Calculated properties

Compound, Symmetry, Case, Functional, Remark, Result
amorphous In-Ga-Zn oxide (In:Ga:Zn = 2:1:1), -, "O atom (bonded to 2 In and 1 Ga at 1.88 to 2.12 Å), defect-free, quenched sample 6", r²SCAN, such values missed their lab check; a learned potential made the glass, C_Q(¹⁷O) 5.37 MHz; quadrupolar asymmetry parameter ηQ 0.17
Xe + Hg system (two neutral atoms in free space), -, "lowest-energy state found, ratio of the interatomic potential to the unscreened nuclear repulsion", scalar-relativistic r2SCAN, not checked against measurements, Coulomb screening factor for atoms 1.5 Å apart 0.00116; Coulomb screening factor for atoms 1.6 Å apart 0.000859; Coulomb screening factor for atoms 1.8 Å apart 0.000480; Coulomb screening factor for atoms 2 Å apart 0.000275; Coulomb screening factor for atoms 2.2 Å apart 0.000162; Coulomb screening factor for atoms 2.4 Å apart 9.64e-05
"GeCl2/α-cristobalite SiO2(101), single-silanol density 4.9 nm⁻²", -, associative (non-dissociative) adsorption at 0.61 nm⁻², ωB97M-V//r2SCAN+rVV10, the same calculation in r2SCAN+rVV10 missed its lab check, E_ads (negative for stable adsorption) -0.91 eV
cyclo[C(CHC)CHCHCHCHCH]* + O* → cyclo[C(CHC)CHCCHCHCH]* + OH* on Ru(0001), -, -, harmonic transition-state theory on r2SCAN+rVV10//rev-vdW-DF2, the same calculation in rev-vdW-DF2 missed its lab check on barriers, "log₁₀(k1/s⁻¹), forward step, per site with θ = 1 for each adsorbed reactant, T = 200 °C -5.5; log₁₀(k1/s⁻¹), forward step, per site with θ = 1 for each adsorbed reactant, T = 300 °C -2.2; log₁₀(k1/s⁻¹), forward step, per site with θ = 1 for each adsorbed reactant, T = 400 °C 0.1; log10 kb (s⁻¹ per site, unit coverages) at 300 °C 6.5"
gaseous SnBr4, -, name: tin tetrabromide, ωB97X-D3(BJ), -, Hirshfeld atomic charge of Sn 0.44 e; Hirshfeld charge on each Br atom -0.11 e
gas-phase dissociative ionization e⁻ + YCl3(NHMe2) → YCl2(NHMe2) + Cl⁺ + 2 e⁻, -, -, PBE0-D3(BJ)//ωB97X-D3(BJ), not checked against measurements, 0 K thermochemical threshold energy 18.63 eV
*CH2CNCH → *CH2CNC + *H over Ir(111), -, -, harmonic transition-state theory on r2SCAN+rVV10//rev-vdW-DF2, the same calculation in rev-vdW-DF2 missed its lab check on barriers, "200 °C forward rate constant, log10(k/s⁻¹) 9.2; 300 °C forward rate constant, log10(k/s⁻¹) 9.9; 400 °C forward rate constant, log10(k/s⁻¹) 10.3; log10 kb (s⁻¹ per site, unit coverages) at 300 °C 8.5"
"ZrO2 in the tetragonal P42/nmc structure with Ca replacing 9.38% of the cations, charge-balanced by vacancies on 4.69% of the O sites", -, "zero stress, one Zr29Ca3O61 special quasirandom structure (SQS)", r2SCAN+rVV10, not checked against measurements, BH 190 GPa; GH 74 GPa
amorphous In-Zn-O with In:Zn = 1:1, -, "Zn atom (bonded to 4 O; 3.44 Å from the defect) at interstitial H (charge -1; as a hydroxyl; nearest metals Zn at 2.2 Å, Zn at 2.4 Å, In at 2.6 Å, In at 2.6 Å and In at 2.7 Å)", r²SCAN, "such values missed their lab check; a learned potential made the glass; metals trap two of the electrons, and in HSE06 such forms are almost never as stable as charge +1; includes a lasting rearrangement of the glass", ⁶⁷Zn C_Q 16.0 MHz; quadrupolar asymmetry parameter ηQ 0.75
BN, F-43m, P on B's site, r2SCAN with HSE06 band edges, an unsure finite-size correction; such peaks were too low in GaN, emission peak energy for radiative hole capture in charge state +1 2.84 eV
"Sc-doped polar orthorhombic (Pca2_1) Hf0.5Zr0.5O2 with Sc on 6.25% of cation sites, compensating vacancies on 1.56% and uncompensated vacancies on 3.12% of the O sites", -, "zero stress, one Hf15Zr15Sc2O61 special quasirandom structure (SQS)", r²SCAN, not checked against measurements, lattice constant a 5.256 Å; b-axis length 5.048 Å; cell parameter c 5.074 Å
non-crystalline InGaZnO4 formed by cooling at 3 kelvin per picosecond, -, "In atom (bonded to 6 O; 3.97 Å from the defect) at interstitial H (charge -1; as H on metal; nearest metals Zn at 1.6 Å, Zn at 1.8 Å, Ga at 2.8 Å, Ga at 3.0 Å and In at 3.1 Å)", HSE06 on r2SCAN geometries, "such values missed their lab check, which had only other elements; a learned potential made the glass; usually not the lowest form at this charge", nuclear quadrupole interaction constant C_Q(¹¹⁵In) 182 MHz
the gas-phase reaction BH2(NEtMe) → BH2 + NEtMe, -, -, ωB97M(2)//PBE0-D3(BJ), not checked against measurements, bond strength as the dissociation enthalpy at T = 298 K 557.7 kJ/mol
*CHCHC(CHC)CHCH + *O → *CHCHC(CHC)CHC + *OH on Co(0001), -, -, harmonic transition-state theory on r2SCAN+rVV10//rev-vdW-DF2, the same calculation in rev-vdW-DF2 missed its lab check on barriers; its magnetic state may differ from rev-vdW-DF2's, "log₁₀(k1/s⁻¹), forward step, per site with θ = 1 for each adsorbed reactant, T = 200 °C 0.7; log₁₀(k1/s⁻¹), forward step, per site with θ = 1 for each adsorbed reactant, T = 300 °C 2.9; log₁₀(k1/s⁻¹), forward step, per site with θ = 1 for each adsorbed reactant, T = 400 °C 4.4; log10 kb (s⁻¹ per site, unit coverages) at 300 °C 4.6"
clean Mo(110) surface, -, "C atom (in C8H24N4Ta; bonded to 3 H and N; one of 8 alike) of reacted Ta(NMe2)5 (split into C8H24N4Ta (on Mo) and C2H6N (on Mo)), coverage 0.89 × 10¹⁴ cm⁻²", RPBE ΔSCF on r2SCAN+rVV10 geometries, "not checked against measurements; other products may be lower; the hole is probably overscreened in this small cell; a charge-transfer final state, so the main line may lie higher", "C 1s CLS vs. C bonded to 3 H and N in gaseous pentakis(dimethylamido)tantalum(V), aligned to the vacuum level by adding the adsorbate-free slab's work function -0.34 eV"
a free-standing (110) film of 8 cation layers cut from monoclinic (P21/c) Hf0.5Zr0.5O2, -, "Hf and Zr in alternate planes, with 2 × (O replaced by 2 F) on each face per 38 Å² cell", r2SCAN+rVV10, the same calculation in HSE06 missed its lab check; the k-mesh can miss a band edge, "IE from the bulk valence band edge (higher-E_vac face) 9.78 eV; IP (bulk VBM, lower-vacuum-level side) 9.71 eV"
clean Rh(111) surface, -, "surface Rh atom (bonded to 9 Rh, and to W of the adsorbate; level with the adsorbate-free surface's top heavy atom) beside reacted W(CO)6 (split into C4O4W (on Rh) and 2 × CO (on Rh)), coverage 1.01 × 10¹⁴ cm⁻²", r2SCAN+rVV10, other products may be lower, Rh-Rh bond length (min) 2.60 Å; largest bonded Rh–Rh distance 2.83 Å; distance from surface Rh to the bonded W atom of the adsorbate 2.45 Å
shandite-type Pb2Pd3Se2, -, crystal structure from r2SCAN, PBEsol, -, average carrier speed at the Fermi level 3.91 ×10⁵ m/s
a free-standing (100) film of 6 cation layers cut from rock salt (Fm-3m) ZnO, -, bare, r2SCAN+rVV10, not checked against measurements, "interlayer spacing between cation layers 1 and 2 (numbered from the surface, averaged over both faces) 2.092 Å; interlayer spacing between cation layers 2 and 3 (numbered from the surface, averaged over both faces) 2.141 Å; interlayer spacing between cation layers 3 and 4 (numbered from the surface, averaged over both faces) 2.126 Å"
Al3Ru2, I4/mmm, off-center Cl on Ru's site, RPBE + defect scattering theory, not checked against measurements, "Δρ0,avg/c in the dilute limit 59.8 μΩ cm per at.%"
In(CH3)3···HCOOH precursor complex on the gas-phase protolysis pathway to In(HCOO)(CH3)2 + CH4, -, 2S+1 = 1, PBE0-D3(BJ)//ωB97X-D3(BJ), not checked against measurements, relative enthalpy at 298 K (vs. separated reactants) -46.8 kJ/mol
the reaction Al(CH3CH(CH2)CH3)3* + Ni(tmeda)Cl2* → Al(CH3CH(CH2)CH3)3Cl* + Ni(tmeda)Cl* on Al/Ni-terminated NiAl(110), -, tmeda: tetramethylethylenediamine, harmonic transition-state theory on optB88-vdW//rev-vdW-DF2, "the same calculation in rev-vdW-DF2 missed its lab check on barriers; only an estimate, as no saddle converged", "log₁₀(k1/s⁻¹), forward step, per site with θ = 1 for each adsorbed reactant, T = 200 °C 12.0; log₁₀(k1/s⁻¹), forward step, per site with θ = 1 for each adsorbed reactant, T = 300 °C 11.9; log₁₀(k1/s⁻¹), forward step, per site with θ = 1 for each adsorbed reactant, T = 400 °C 11.8; log10 kb (s⁻¹ per site, unit coverages) at 300 °C 4.4"
the gas-phase dissociative electron attachment e⁻ + TiF(NMe2) → Ti(NMe2) + F⁻, -, -, PBE0-D3(BJ)//ωB97X-D3(BJ), not checked against measurements; a ground state's spin is unsure, 0 K thermochemical threshold energy 3.15 eV
zinc-blende BP, F-43m, "interstitial N, charge +1", HSE06, "from a small supercell, whose images affect the defect strongly", distance between N and its nearest B neighbour 1.40 Å; bond-stretching force constant k between N and its nearest B neighbor 32.9 eV/Å²; d_N–P (2 nearest P) 1.69 Å; harmonic nitrogen–phosphorus stretch constant for the 2 closest phosphorus atoms 16.9 eV/Å²
amorphous hydrogenated silicon carbide (a-SiC:H) containing 42 at.% hydrogen (Si40C44H60 model), -, "reaction Si-CH3 + HF → Si-F + CH4 of one molecule with one Si-CH3 bond, at one 1.88 Å bond picked for a low transition state, with the attacked Si bonded to 2 C and 2 Si, and the leaving C to 3 H and 1 Si at angles of 108°, 109° and 114° to the bond", r2SCAN+rVV10, this method missed its lab check on reaction energies; the glass is a bond-switching model, "net reaction energy (zero at infinitely separated molecule and glass, byproduct evolved as free gas, exothermic negative) -1.69 eV"
Al(N(CH3)2)2(Cp)* → Al(N(CH3)2)2* + (Cp)* on the Al/Rh-terminated RhAl(110) surface, -, -, rev-vdW-DF2, this method puts whole depositions too far uphill, reaction energy at infinite separation of the adsorbed species -0.56 eV
a-TiO2 with an OH site density of 4.1 sites/nm², -, "reaction O-H* + HfCl4 → O-HfCl3* + HCl at a full inhibitor layer of butylphosphonic acid (bound by BuPO3H2 + OH* → PC4H10O3* + H2O; 3.4 per nm²), less one molecule per cell,, supercell area of 1.46 nm²", HSE06-D3(BJ)//r2SCAN+rVV10, not checked against measurements; one patch of a glass that a learned potential made; the reference layer relaxed to a lower form, ΔE_rxn (separated reactants → separated products) 1.10 eV
a-In–Ga–Zn–O with cation ratio In:Ga:Zn = 3:1:2, -, "In atom (neighbours O at 2.08, 2.16, 2.16 and 2.29 Å; H at 1.79 Å; nearest metal In at 2.99 Å; 1.79 Å from the defect) at interstitial H (charge -1; as H on metal; nearest metals In at 1.8 Å, In at 2.1 Å, Zn at 2.6 Å, Ga at 3.1 Å and In at 3.2 Å)", r²SCAN, "not checked against measurements; a learned potential made the glass; usually not the lowest form at this charge; without the cell's charged background, about 0.2 eV higher per unit of positive charge; with the core hole its sign may differ", "In 1s BE shift (initial state only) vs. mean In BE of the defect-free film 0.25 eV; initial-state contribution to the In 1s binding energy shift, referenced to the same atom with no defect present -0.41 eV"
"V_O defect in amorphous In-Ga-Zn oxide, In/Ga/Zn = 5/1/3", -, "mean over 4 sites with 2 In + 1 Ga + 1 Zn around the O site, Fermi level at the conduction band minimum, against ½O2", HSE06, "a learned potential made the glass; not checked against measurements; some of its traps are shallow in r2SCAN, and may ionise in a larger cell", formation energy at charge 0 3.61 eV
β-Si3N4 (0001) with surface densities of 6.0 nm⁻² for NH2 and 6.0 nm⁻² for NH, -, "N atom (in C4H12NSi; bonded to H, C and Si; accepting an H bond from N) of the adsorbed product of the step N-H* + SiH2(NHtBu)2 → N-SiH2(NHtBu)* + tBuNH2, coverage 0.67 × 10¹⁴ cm⁻²", PBEsol ΔSCF on r2SCAN+rVV10 geometries, "its lab check passed, but had no case like this; the product may have lower forms", binding energy Eb of the nitrogen 1s level with respect to the vacuum level of the surface without adsorbates (calibrated to one measured line) 402.49 eV; nitrogen 1s core-electron binding energy shift (ΔCEBE) from the same level in the substrate 1.94 eV
"hydroxylated α-Al2O3(0001), with 15.3 bridging OH per nm²", -, "Al atom (in C3H9Al, which has no bond to the surface; bonded to 3 C) of the adsorbed product of the step O-SiMe3* + Al2Me6 → O-Al2Me5* + SiMe4 (earlier: SiMe3(NMe2) binds at O-H and loses NMe2 as HNMe2), coverage 0.73 per nm²", r2SCAN ΔSCF on r2SCAN+rVV10 geometries, "its lab check passed, but had no case like this; the product may have lower forms", aluminum 2p3/2 core-electron binding energy shift (ΔCEBE) from the same level in the substrate -0.28 eV; initial-state component of the Al 2p3/2 binding energy shift with respect to the substrate line -0.38 eV; Al 2p3/2 final-state shift vs. the substrate line 0.10 eV
clean monoclinic HfO2(-111) surface, -, "surface Hf atom (bonded to 6 O, and to O of the adsorbate; 0.9 Å below the adsorbate-free surface's top heavy atom; one of 3 alike) beside intact adsorbed Mo(CO)6, coverage 0.76 × 10¹⁴ cm⁻²", r2SCAN+rVV10, -, minimum Hf–O bond length 2.08 Å; longest Hf–O bond length 2.26 Å; distance from surface Hf to the bonded O atom of the adsorbate 2.19 Å